Calculated properties

CaBi4S7 (Cm), holes
functional: HSE06 + spin-orbit coupling
highest power factor over relaxation time (300 K): 12 ×10¹⁰ W/(m K² s)
highest power factor over relaxation time (600 K): 21 ×10¹⁰ W/(m K² s)
highest power factor over relaxation time (900 K): 25 ×10¹⁰ W/(m K² s)

ordered Mg2Ge0.5Si0.5 (#123), conduction-band electrons
functional: HSE06 + spin-orbit coupling
highest power factor over relaxation time (300 K): 8.7 ×10¹⁰ W/(m K² s)
highest power factor over relaxation time (600 K): 35 ×10¹⁰ W/(m K² s)
highest power factor over relaxation time (900 K): 75 ×10¹⁰ W/(m K² s)

Ag2HgSiTeSe3 (#8), conduction-band electrons
functional: HSE06 + spin-orbit coupling
highest power factor over relaxation time (with a coefficient of at least 100 microvolt per K, 300 K): 1.4 ×10¹⁰ W/(m K² s)
highest power factor over relaxation time (with a coefficient of at least 100 microvolt per K, 600 K): 4.0 ×10¹⁰ W/(m K² s)
highest power factor over relaxation time (with a coefficient of at least 100 microvolt per K, 900 K): 22 ×10¹⁰ W/(m K² s)

hexagonal Dy(OH)3 (#176), conduction-band electrons
functional: r2SCAN + spin-orbit coupling
highest power factor over relaxation time (300 K): 3.1 ×10¹⁰ W/(m K² s)
highest power factor over relaxation time (600 K): 8.2 ×10¹⁰ W/(m K² s)
highest power factor over relaxation time (900 K): 14 ×10¹⁰ W/(m K² s)